1. Pt(111), with a quarter layer of O in fcc hollows (2×2), surface Pt atom (bonded to O and 9 Pt; 1.1 Å below the surface's top heavy atom; one of 12 alike): RPBE ΔSCF on r2SCAN+rVV10 geometries core-level Pt 4f7/2 binding energy (from the Fermi level, calibrated to one measured line) 71.37 eV, core-level Pt 4f7/2 binding-energy shift (relative to the substrate's own line) 0.30 eV